Calculations on IrYSi in Pnma, no. 62 (r2SCAN structure, axes b < a < c) with r2SCAN with spin–orbit coupling yield a mean Fermi velocity v_F of 3.77 ×10⁵ m/s.

Calculations on MAX-phase GaMo2C (r2SCAN structure) with r²SCAN yield a mean Fermi velocity v_F of 5.20 ×10⁵ m/s.

Calculations on Lu3Ni6Si2 in Im-3m (r2SCAN structure) with r²SCAN yield a mean Fermi velocity v_F of 2.49 ×10⁵ m/s.

With HSE, we obtain for Au5Ca in F-43m, no. 216 (r2SCAN structure) a mean Fermi velocity v_F of 9.39 ×10⁵ m/s.